Task: estimate the r²SCAN+rVV10 result for a RuO2 (100)/SrTiO3 (110) junction (remark: this method failed a lab check: work of separation).
Answer: work of separation 1.74 J/m²

Q: What does r²SCAN+rVV10 with HSE06 band edges give for 1L-MgPSe3/1L-SnS2 (remark: this method failed a lab check: barrier for holes)?
A: The hole barrier from the lower sheet into the upper is -0.778 eV.

Task: estimate the r²SCAN+rVV10 with HSE06 band edges result for the PdSe2 (001)/WSe2 (0001) interface.
Answer: valence offset (film less substrate) 0.279 eV

Q: What does r²SCAN+rVV10 give for P63/mmc Ta4AlC3(0001) on P63/mmc Ru(0001)?
A: The work of separation is 5.78 J/m², the shortest distance across is 2.53 Å and the contact potential is -0.208 eV.

Task: estimate the r²SCAN+rVV10 result for 4H SiC(10-10) on Pna21 ZnSiN2(100), fit 2.
Answer: work of separation 2.94 J/m², shortest distance across 1.63 Å and interface dipole -0.590 eV

Task: estimate the r²SCAN+rVV10 result for P63mc CdSe(11-20) on Pnma MoO3(100).
Answer: work of separation 0.201 J/m², shortest distance across 2.70 Å and interface dipole -0.587 eV

Task: estimate the r²SCAN+rVV10 result for a ZnPtF6 (01-12)/PbBr2 (001) junction.
Answer: work of separation 0.273 J/m², shortest distance across 2.53 Å and interface dipole 1.37 eV

Task: estimate the r²SCAN+rVV10 with HSE06 band edges result for 1L-Ca(OH)2/1L-GeS (remark: this method failed a lab check: barrier for holes).
Answer: hole barrier from the lower sheet into the upper 0.759 eV